First-principles data

| crystal | space group | system | functional | WF [eV] |
|---|---|---|---|---|
| Hf3Ru2Ni | P4/mmm | (110) surface, 11.3 Å film | r2SCAN | 4.33 |
| IrSb2 | P21/c | (001) surface, 6.1 Å film | PBEsol | 4.23 |
| Si₂C(100) surface | I-4m2, #119 | slab thickness = 8.1 Å | LDA | 4.77 |
| TaMoO₄(100) surface | Cmmm, #65 | slab thickness = 6.9 Å | r2SCAN | 4.17 |